With r²SCAN+rVV10, we obtain for monoclinic HgSn$_2$O$_2$Cl$_2$ (space group No. 12) a ⟨d⟩ from the Hg site to its 2 NNs of 2.097 Å.